When Bi2ClF5 [Immm] is calculated with DFT (r2SCAN), the c-axis hole effective mass is 0.41 m_e, the effective hole mass parallel to a is 1.9 m_e and the b-axis hole effective mass is 5.7 m_e.
When Ge1 P2 Sr2 [No. 14] is calculated with r2SCAN+rVV10, the effective mass of holes at 9° to the ab-plane normal is 0.76 m_e, the effective mass of holes at 9° to the a-axis is 1.4 m_e and the b-axis hole effective mass is 1.9 m_e.
When C₁₃H₁₅NO₅S [No. 2] is calculated with r2SCAN+rVV10, the hole mass along an axis tilted 2° from [101̄] is 2.4 m_e, the mh* (18° from b*) is 18 m_e and the hole mass along an axis tilted 15° from [111] is 28 m_e.
When RbKPb2F6 [Amm2] is calculated with DFT (r2SCAN), the effective hole mass parallel to a is 0.82 m_e, the c-axis hole effective mass is 1.0 m_e and the b-axis hole effective mass is 1.1 m_e.
We ran r2SCAN+U on O13 P3 W2 [No. 2] and found that its effective hole mass parallel to a is 2.7 m_e.
We ran r2SCAN+rVV10 on Cl1 I1 Y1 [No. 12] and found that its b-axis hole effective mass is 1.3 m_e, its hole mass along an axis tilted 23° from [101] is 3.6 m_e and its hole mass along an axis tilted 19° from [101̄] is 28 m_e.
We ran r2SCAN+rVV10 on Cd1 Cl6 K1 Nd1 [No. 163] and found that its valence-band hole effective mass within the ab plane is 11 m_e and its c-axis hole effective mass is 14 m_e.
We ran r2SCAN+U on Ba4 Ni1 O12 Tc2 [No. 166] and found that its valence-band hole effective mass within the ab plane is 2.0 m_e and its c-axis hole effective mass is 8.2 m_e.
When Br2 Fe1 [No. 72] is calculated with r2SCAN+U+rVV10, the c-axis hole effective mass is 3.0 m_e, the effective hole mass parallel to a is 5.4 m_e and the b-axis hole effective mass is 32 m_e.
We ran DFT (r2SCAN) on PbPdUO6 [P-31c] and found that its valence-band hole effective mass within the ab plane is 2.0 m_e and its c-axis hole effective mass is 0.75 m_e.
When Hf1 K2 Se3 [No. 63] is calculated with r2SCAN+rVV10, the c-axis hole effective mass is 0.35 m_e, the b-axis hole effective mass is 0.72 m_e and the effective hole mass parallel to a is 13 m_e.
When C6H4CuN6O2 [P21/m] is calculated with r2SCAN+rVV10, the effective hole mass parallel to a is 3.6 m_e and the b-axis hole effective mass is 8.8 m_e.